| Formula | Case | Method | Result |
|---|---|---|---|
| gaseous WF2(OH) | name: difluoro(hydroxo)tungsten | ωB97M-V//ωB97X-D3(BJ) | contribution of tungsten 6s atomic orbitals to the molecular orbital holding the excess electron in the relaxed anion 49 %; contribution of tungsten 5d atomic orbitals to the molecular orbital holding the excess electron in the relaxed anion 42 %; portion of the geometry-optimised anion's extra-electron orbital falling outside the shells occupied in the free atoms 6 %; rms radius of the added electron's orbital at the anion equilibrium geometry 2.1 Å |
| gaseous WCl(NH2) | name: amidochlorotungsten | ωB97M-V//ωB97X-D3(BJ) | contribution of tungsten 6s atomic orbitals to the molecular orbital holding the excess electron in the relaxed anion 62 %; contribution of tungsten 5d atomic orbitals to the molecular orbital holding the excess electron in the relaxed anion 32 %; portion of the geometry-optimised anion's extra-electron orbital falling outside the shells occupied in the free atoms 6 %; rms radius of the added electron's orbital at the anion equilibrium geometry 2.1 Å |
| gaseous W(CO)2(N2) | name: dicarbonyl(dinitrogen)tungsten | ωB97M-V//ωB97X-D3(BJ) | contribution of tungsten 6s atomic orbitals to the molecular orbital holding the excess electron in the relaxed anion 47 %; contribution of tungsten 5d atomic orbitals to the molecular orbital holding the excess electron in the relaxed anion 8 %; contribution of carbon 2s atomic orbitals to the molecular orbital holding the excess electron in the relaxed anion 7 %; contribution of carbon 2p atomic orbitals to the molecular orbital holding the excess electron in the relaxed anion 6 %; portion of the geometry-optimised anion's extra-electron orbital falling outside the shells occupied in the free atoms 26 %; rms radius of the added electron's orbital at the anion equilibrium geometry 2.1 Å |
| gaseous W(OMe) | name: methoxotungsten | ωB97M-V//ωB97X-D3(BJ) | contribution of tungsten 6s atomic orbitals to the molecular orbital holding the excess electron in the relaxed anion 81 %; contribution of tungsten 5d atomic orbitals to the molecular orbital holding the excess electron in the relaxed anion 5 %; portion of the geometry-optimised anion's extra-electron orbital falling outside the shells occupied in the free atoms 12 %; rms radius of the added electron's orbital at the anion equilibrium geometry 2.4 Å |
| gaseous W(O)Me | name: methyloxotungsten | ωB97M-V//ωB97X-D3(BJ) | contribution of tungsten 6s atomic orbitals to the molecular orbital holding the excess electron in the relaxed anion 57 %; contribution of tungsten 5d atomic orbitals to the molecular orbital holding the excess electron in the relaxed anion 29 %; portion of the geometry-optimised anion's extra-electron orbital falling outside the shells occupied in the free atoms 9 %; rms radius of the added electron's orbital at the anion equilibrium geometry 2.1 Å |
| gaseous W(NH2)2 | name: diamidotungsten | ωB97M-V//ωB97X-D3(BJ) | contribution of tungsten 6s atomic orbitals to the molecular orbital holding the excess electron in the relaxed anion 61 %; contribution of tungsten 5d atomic orbitals to the molecular orbital holding the excess electron in the relaxed anion 27 %; portion of the geometry-optimised anion's extra-electron orbital falling outside the shells occupied in the free atoms 9 %; rms radius of the added electron's orbital at the anion equilibrium geometry 2.4 Å |